First-principles data

formula	symmetry	system	method	remark	result	expt.
anti-CdI2-type Ag2F	-	-	DFT-PBEsol	-	length of lattice vector a 2.945 Å; c 5.743 Å; mass per unit volume 9.036 g/cm3; mean distance to the closest neighbouring atom 2.455 Å; smallest interatomic separation 2.455 Å	a = 3.002, c = 5.701 Å (trigonal (C6)), density 8.6 g/cm³ (hexagonal)
S4 V1 W1	P-6m2	arsenic at the sulfur position (next to 3 V), As doping level: 6.25%	PBE+D3(BJ)	-	length of lattice vector a 3.148 Å; c 11.85 Å; avg. dopant–NN distance (3 neighbors) 2.503 Å; relative change in volume per atom 0.198 %	-
cubic Laves phase MgZn2	-	-	DFT-PBEsol	-	density of states within about 0.4 eV of the Fermi energy 0.271 states/eV per atom	-
Br1 Cd1 I1	P3m1	two-dimensional crystal, number of layers: 2	PBE+D3(BJ)	-	calculated direct gap Eg,dir 2.197 eV	-
alpha-cristobalite GeO2	P41212	nitrogen at the oxygen position, 1 out of 16	DFT-PBEsol	-	substitution energy 4.70 eV	-
Ca4P2O	I4/mmm	(100) surface, 4.5 Å film	r2SCAN+rVV10	-	ionisation energy 3.18 eV	-
rucklidgeite (PbBi2Te4)	R-3m	two-dimensional crystal, 1L nanosheet	DFT-HSE06	-	calculated direct gap Eg,dir 1.623 eV	-
Si4 Ti1 Zr1	F222	(110) facet, 8.6 Å thick	DFT-PBE	-	E_vac − EF 3.97 eV	-
Hf2 N6 Ta3 Zr1	P3m1	oxygen at the nitrogen position (site 6 of 6), 1 out of 24	r2SCAN+rVV10	-	density of states within about 0.4 eV of the Fermi energy 0.288 states/eV per atom	-
L12 Ni3Mn	Pm-3m	copper at the manganese position, 1 out of 8	MACE-MPA-0 (machine-learned potential)	-	substitution energy 0.67 eV	-
beta-GaAlO3	C2/m	(001) surface, 11.2 Å film	MACE-MPA-0 (machine-learned potential)	-	surface energy σ 1.87 J/m2	-
C2 Si1 Zr1	P3m1	boron at the carbon position (site 2 of 6), 1 out of 24	BLYP	doubtful: it includes the strain energy of another functional's geometry	substitution energy 1.16 eV	-
Cd1 Pb3 Te4	R-3m	-	DFT-PBEsol	-	calculated widest gap in the density of states around EF 0.292 eV; calculated energy gap between occupied and unoccupied states 0.292 eV	-
Al1 Mg1 Pt2	-	thin film exposing the (001) face, thickness: approx. 10 Å, indexing: ordered cell, substitution: Zn for outermost Mg	optB88-vdW	-	E_vac − EF 4.72 eV	-
Mg1 O3 Zr1	R-3	-	DFT-PBE	-	VRH shear modulus G 70.24 GPa; VRH Young's modulus 181.2 GPa; elastic constant C11 274.1 GPa; elastic constant C12 128.5 GPa; elastic constant C13 74.40 GPa; elastic constant C33 216.1 GPa	-
Mo4 S2 Se3 Te3	Pm	-	DFT (LDA)	doubtful: it includes the strain energy of another functional's geometry	E_form -0.50 eV atom⁻¹	-
I1 Sc1 Se2 Sn1	I-4m2	(100) facet, 9.0 Å thick	PW91	-	conduction band minimum below the vacuum level 4.32 eV	-
Ga1 In2 P3	P3m1	silicon at the phosphorus position (site 5 of 6), Si doping level: 16.7%	LAK	doubtful	total magnetic moment per cell 0.110 μB; largest on-site spin moment 0.031 μB	-
In3P2Sb	P3m1	Sn substituting for Sb, 1 in 4	r2SCAN+D3(BJ)	doubtful: it includes the strain energy of another functional's geometry	substitution energy 0.67 eV	-
3R-NbSe2	-	two-dimensional crystal, 1L nanosheet	rev-vdW-DF2	-	E_form -0.76 eV atom⁻¹	-
ZnGa2S4	I-42m	(101) surface, 18.6 Å film	PBE+D3(BJ)	-	ionisation energy 6.07 eV	-
Bi1 Mn1 Sb1 Te4	R3m	two-dimensional crystal, number of layers: 2	PBE+D3(BJ)	-	cleavage energy 0.46 J/m2	-
Li1 Rh1	P-6m2	neutral lithium self-interstitial, Li-rich case, periodic cell with 36 atoms	DFT (LDA)	doubtful: it includes the strain energy of another functional's geometry	energy of formation 0.95 eV	-
Hg2 S5 Zn3	Cm	neutral sulfur vacancy (site 2 of 5), supercell of 30 atoms	DFT-r2SCAN	-	average outward movement of the atoms coordinating the defect site -0.198 Å; maximum host-atom displacement 0.604 Å	-
shandite-type Rh3Sn2S2	-	bismuth at the sulfur position, 1 out of 8	SCAN	doubtful: it includes the strain energy of another functional's geometry	substitution energy 2.01 eV	-
Ba2 Ir1 O4	I4/mmm	-	DFT-PBE	-	density of states within about 0.4 eV of the Fermi energy 0.420 states/eV per atom	-
Al3PSb2	Cm	As substituting for P, 1 in 5	DFT-PBEsol	-	substitution energy 0.18 eV	-
Ga5P4As	Cm	Mg substituting for Ga (site 2 of 5), 1 in 15	PET-MAD-S 1.6+D3(BJ) (machine-learned potential)	-	substitution energy 0.28 eV	-
fcc Cu	-	(110) facet, 3.8 Å thick	revPBE	doubtful	density of states within about 0.2 eV of the Fermi energy 0.311 states/eV per atom	-
β-Ge3N4	P63/m	neutral Ge vacancy, 28-atom cell	DFT-r2SCAN	-	total magnetic moment per cell 4 μB; largest on-site spin moment 0.712 μB	-
O2 Pb1 Sn1	P4/nmm	two-dimensional crystal, number of layers: 2	HSE06@PBE	-	conduction band minimum below the vacuum level 3.44 eV	-
C1 N2 Nb1 Ta2	Amm2	(010) facet, 13.7 Å thick	DFT (LDA)	-	surface energy σ 3.81 J/m2	-